First-principles data

hydrogen atom on rhodium (211) at a MeCp precoverage of 2.2 per nm², A = 1.78 nm² by rev-vdW-DF2 (remark: this method missed its lab check on clean surfaces) → formation energy (against H2(g)) -0.49 eV
COH adsorbed on Al-terminated NiAl(100) by r²SCAN+rVV10//rev-vdW-DF2 (remark: the same calculation in rev-vdW-DF2 missed its lab check; some starts fell apart, so it may be short-lived) → formation energy (against CH4(g), H2O(g) and H2(g)) 1.94 eV
interstitial O near the a-Al2O3/a-InGaZnO4 interface, 0.5 Å into the amorphous InGaZnO4 from interface 2, bonded to 1 O + 1 Zn at charge +2, bonded to 1 Al + 2 In + 1 Zn at charge -2, Fermi level at the VBM of amorphous InGaZnO4, against O2 molecules by r2SCAN (remark: one site in one model; not checked against measurements) → formation energy (charge +1) 0.18 eV, formation energy (charge 0) 0.86 eV
CNH2 on Al/Cu-terminated θ-CuAl2(101) by rev-vdW-DF2 (remark: this method missed its lab check) → formation energy (against CH4(g), NH3(g) and H2(g)) 2.02 eV
a C vacancy near the interface of SiO2 on 4H-SiC(1-100), 1.2 Å into the 4H-SiC from interface 2, at a site bonded to 4 Si, Fermi level at the VBM of 4H-SiC, against graphite by HSE06 (remark: one site in one model; not converged with the cell's size; not checked against measurements) → formation energy (charge +2) 1.74 eV
CH2CH adsorbed on Al/Rh-terminated RhAl(110) precovered with 15.8 Al per nm², 1.01 nm² cell by RPBE//rev-vdW-DF2 (remark: the same calculation in rev-vdW-DF2 missed its lab check on clean surfaces; the surface itself rearranges) → formation energy (against CH4(g) and H2(g)) 2.83 eV, change in adsorption energy from the clean surface (positive if weaker) 0.09 eV
CoCl adsorbed on the N(CH3)2-precovered Si-terminated CoSi2(111) surface (3.6 N(CH3)2/nm²), A = 1.12 nm² by RPBE//rev-vdW-DF2 (remark: the same calculation in rev-vdW-DF2 missed its lab check on clean surfaces) → formation energy (against Co(s), HCl(g) and H2(g)) -1.03 eV, change in adsorption energy from the clean surface (positive if weaker) -0.08 eV
Cl on O's site in amorphous InGaZnO4 (cooled at 270 K/ps), at an O site originally bonded to Ga at 1.84 Å, Zn at 2.05 Å, In at 2.14 Å, Zn at 2.18 Å, Fermi level at the conduction band minimum, against ½Cl2 and ½O2 by HSE06 (remark: a learned potential made the glass; not checked against measurements; one site in one model; includes a lasting rearrangement of the glass) → formation energy (charge +1) 2.17 eV
AlH(N(CH3)2) on the Al/Ru termination of RuAl(110) by rev-vdW-DF2 (remark: this method missed its lab check) → formation energy (against Al(s), CH4(g), NH3(g) and H2(g)) -0.74 eV
C interstitial near the Al2O3/4H-SiC(0001) interface, 0.6 Å into the amorphous Al2O3 from interface 2, the C face, (000-1), of 4H-SiC against Al2O3, bonded to 1 C + 1 O at charge +2, bonded to 1 Al + 1 C + 1 O at charge -4, Fermi level at the VBM of 4H-SiC, against graphite by HSE06 (remark: one site in one model; includes a wider rearrangement of the stack; not checked against measurements) → formation energy (charge 0) -0.18 eV, formation energy (charge -1) 2.81 eV
Si vacancy near the SiO2/relaxed Si0.25Ge0.75(001) interface, 1.0 Å into the Si0.25Ge0.75 from interface 1, at a site bonded to 1 Ge + 1 O + 2 Si, Fermi level at the VBM of Si0.25Ge0.75, against Si by r2SCAN (remark: one site in one model; a nearby site is lower; a lower state of another sort isn't counted; includes a wider rearrangement of the stack; its rebonding leaves an atom further out short of a bond; not checked against measurements) → formation energy (charge 0) 2.47 eV
H interstitial close to the Ge(001)/SiO2 interface, 1.0 Å into amorphous SiO2 from interface 2, bonded to 1 O at charge +1 and to 1 Ge at charge -1, EF at the Ge VBM, H2 molecule reference by r2SCAN (remark: one site in one model; the H stays a proton, with its electrons on the stack's own atoms; not checked against measurements) → formation energy (charge 0) 1.05 eV